When a surface Hf atom (bonded to 4 O and 2 F, and to C of the adsorbate; 1.0 Å below the adsorbate-free surface's top heavy atom) beside intact adsorbed C2H4 on fluorinated m-HfO2(001) with 7.6 bridging F/nm² (coverage 0.95 per nm²) is calculated with PBEsol ΔSCF on r²SCAN+rVV10 geometries (remark: its lab check passed, but had no case like this; one of several forms of this termination; the surface is metastable, as it has a lower form; its calibration, in a metal, may not carry over; less sure for a transition metal in a compound), the E_B(Hf 4f7/2) (adsorbate-free surface E_vac = 0, calibrated to one experimental line) is 22.33 eV.